DFT results

We ran HSE06 on Ag2InSn3 (Fmm2) (remark: doubtful) and found that its energy of mixing from AgIn2 and AgSn2 in the I4/mcm structure is -13.71 meV/atom.